Crystal  Space group  System  Method  Result
Ca6SeTe5 (010) surface  C2/m, #12  film thickness 19.8 Å  HSE06  E_vac − E_CBM 2.74 eV
Lu6IrO12  R-3  -  PBEsol  polycrystalline shear wave velocity 2.668 km s⁻¹; Debye temperature from elastic wave velocities 382.0 K